According to SOGGA, Fe substituting for Al in NiCuAl2 in Fm-3m (1 in 16) has an average DOS within approximately ±0.4 eV of the Fermi level of 0.318 states/eV per atom, a spin polarisation of the electronic states near the Fermi level of -12.20 %, a net μ_spin per cell of 3 μB and a maximum spin magnetic moment on a single atom of 2.561 μB. According to DFT-PBEsol, a (110)-oriented surface of cubic ordered Ta0.5Nb0.5W in Fm-3m (6.8 Å thick film) has an average DOS within approximately ±0.2 eV of the Fermi level of 0.988 states/eV per atom. At the DFT (r2SCAN) level, B4PAsBiSb in Pm shows a hole effective mass (harmonic mean over directions) of 0.205 m_e and an excess enthalpy over a mechanical mixture of R3m B4PAsSb2 and R3m B4PAsBi2 of 2.783 meV per atom. According to HSE12s, hexagonal AlTa4B10 in P6/mmm has an average DOS within approximately ±0.4 eV of the Fermi level of 0.213 states/eV per atom. According to PET-OMat-S (machine-learned potential), the Zn(Fe) defect (next to 4 B, 8 Co, 1 Fe and 2 Ni) in orthorhombic NiCo4Fe3B4 in Cmm2 (substitution level 1/9) has a substitution energy of 0.79 eV. According to DFT-PBEsol, a (001)-oriented surface of orthorhombic AgAsS in Pnma (5.9 Å thick film) has a surface energy of 0.73 J m⁻². At the HISS level, rhombohedral Sn2Mg2Ca2Ba in R-3m shows a calculated energy gap of 0.00 eV. At the hybrid DFT (HSE06) level, the V(Rh)[0] defect (4-fold site) in hexagonal Rh6MgSi4 in P-6m2 (33 atoms per supercell, pure elements as reference) (remark: doubtful: it includes the strain energy of another functional's geometry) shows an energy of formation of 2.18 eV. At the HSE12 level, a (001)-oriented film of AlGa2Au3 (thickness ≈ 10 Å, indexed as {001} in the underlying tetragonal cell) (remark: doubtful) shows an average DOS within approximately ±0.2 eV of the Fermi level of 0.193 states/eV per atom. At the hybrid DFT (HSE06) level, rhombohedral V7Nb7Ta7C12P2 in R3 (two solute atoms far from each other) shows an average DOS within approximately ±0.4 eV of the Fermi level of 0.372 states/eV per atom. According to hybrid DFT (HSE06), the H(i)[0] defect in rhombohedral PdSrF6 in R-3 (supercell size: 32 atoms) has a calculated largest energy gap near the Fermi level of 2.935 eV, a calculated energy of the lowest unoccupied state relative to the highest occupied state of 2.935 eV, a net μ_spin per cell of 1 μB and a maximum spin magnetic moment on a single atom of 0.662 μB. According to DFT-PBEsol, monoclinic NiCo3Ti8 in C2/m (remark: doubtful: it relaxed to a cell whose proportions differ from the given one's by over 8%) has a formation energy of -0.31 eV atom⁻¹.